DFT results

Crystal & Space group & Functional & Remark & Bulk modulus [GPa] \\
\hline
Cu1 Ga1 Ta4 & I422 & PBEsol & - & 211 \\
Ca1 Pt3 Ti2 & P4/mmm & PBEsol & - & 123 \\
Al2GeTe & I-42d & optPBE-vdW & - & 48 \\
Ba2 Cd1 H6 & Fm-3m & HSE06 & - & 36 \\
Ge2 Si4 W3 & C222 & PBEsol & - & 218 \\
Ga3 Rh2 Ru1 & P4/mmm & PET-OMat-S (machine-learned potential) & - & 184 \\
YCN2F & Cmcm & LDA & - & 104 \\
Pt1 Ta1 & P4/nmm & EAM (force field) & doubtful: it relaxed to a cell whose proportions differ from the given one's by over 8% & 191 \\
Cs2 Ge1 P2 & Ibam & PBEsol & - & 19 \\
Ag2 S2 Sr1 & I4$_1$/amd & PET-OMAD-S (machine-learned potential) & - & 41 \\
Co1 Cu1 Ru1 Ti1 & F-43m & MACE-MPA-0 (machine-learned potential) & - & 178 \\
Ag1 As1 Bi1 Li1 O6 & R3 & SevenNet-0 (machine-learned potential) & - & 41 \\
Ga1 Hf1 Sc1 Zn1 & F-43m & PET-OMAD-S (machine-learned potential) & - & 99 \\
Mg2HgCd3S3Te3 & P31m & vdW-DF-C09 & - & 51 \\
Co1 Nb1 Pd1 Si2 & I-4m2 & HSE06 & doubtful & 185 \\
Ca1 In1 Se2 & P4/mmm & PBEsol & - & 55 \\